Computed values

diffusion of the Si vacancy along the coincidence interface of tetragonal MoSi2(110) with Ti-terminated TiN(111), periodic interface cell with 4:9 surface cells, 0.1° between the lattices, TiN strain 0.9% × 0.6%
functional: DFT (r2SCAN)
remark: this method missed its lab check; an idealized interface
segregation energy relative to the same defect in bulk MoSi2 (negative = favourable): -1.02 eV

diffusion of the pair of substitutional Cl and a vacancy on Si sites along the coincidence interface of tetragonal MoSi2(110) with β-Si3N4(0001), matched at 3:1 surface cells, rotated by 29.9°, Si3N4 strained by 3.1% and 2.8%
functional: DFT (r2SCAN)
remark: this method missed its lab check; an idealized interface
segregation energy relative to the same defect in bulk MoSi2 (negative = favourable): -2.43 eV